DFT results

crystal & space group & functional & volume [Å³/atom] \\
\hline
Ba₃SrB₈O₁₆ & P2, no. 3 & r²SCAN & 13.6 \\